Calculated properties

Formula  Space group  System  Functional  Remark  Result
Na₅ReO₆  No. 12  V(Na)× center (site 3 of 3), 36-atom host supercell, chemical potentials taken from the elemental phases  SevenNet-0 (machine-learned potential)  -  ΔE_f 2.4 eV
Mg₃Zn₂CdO₆  No. 157  -  r2SCAN meta-GGA  -  calculated bandgap energy 1.8 eV
1T-HfS₂  -  nanosheet, 2 layers thick  DFT (PBE)  -  EA 5.3 eV
ordered WSe₁.₇₅S₀.₂₅  -  Sb(W) center (next to 6 Se) in a sheet, 8.33% Sb substitution  HSE06 hybrid DFT  doubtful: the k-mesh, or the interpolation on it, may be too coarse  EA 4.7 eV
CsCl-type MgPd(110) surface  -  11.3 Å thick  DFT (PBE)  -  density of states within about 0.2 eV of the Fermi energy 0.408 states/eV per atom
HfZrGeTiO8  I-4  Bi substituting for Hf, 1 in 4  SevenNet-0 (machine-learned potential)  -  substitution energy E_sub 7.9 eV
In₂GaAl₂Sb₅(112̄0) surface  No. 160  4.5 Å thick  DFT (PBE)  -  ionization potential 4.9 eV
In₅GaSe₆  No. 8  nanosheet, 2 layers thick  PBE+D3(BJ)  doubtful  EA 4.6 eV
ScNi₆C₂TeS  No. 6  -  DFT (PBEsol)  -  density of states within about 0.4 eV of the Fermi energy 0.538 states/eV per atom
rhombohedral K₂Sn₂O₃  -  Sb(Sn) center, 1 in every 8 substituted  r2SCAN meta-GGA  doubtful  calculated largest eigenvalue gap in the neighborhood of the Fermi level 1.056 eV
Zr₂Sn₂S₇Se  No. 8  Sn(S)× center (site 2 of 5), 24-atom host supercell, chemical potentials taken from the elemental phases  DFT (PBE)  -  ΔE_f 0.4 eV
alpha-Sr₂VO₄(001) surface  No. 139  12.8 Å thick  DFT (PBE)  -  magnetic moment per atom 0.1 Bohr magnetons per atom